DFT results

When Cu5MnF8 [R-3m] is calculated with PBE+U, the ΔEf is -1.6 eV per atom. When Ga3In5P3Sb5 [Pm, No. 6] is calculated with r²SCAN+D4 (remark: doubtful: it includes the strain energy of another functional's geometry), the ΔEf is -0.2 eV per atom. When Ta3Ge2Si4 [Fmm2, No. 42] is calculated with MACE-MPA-0 (machine-learned potential), the ΔEf is -0.3 eV per atom. We ran SevenNet-0 (machine-learned potential) on RuSnPb2O6 [P4/mmm, No. 123] and found that its ΔEf is -1.2 eV per atom.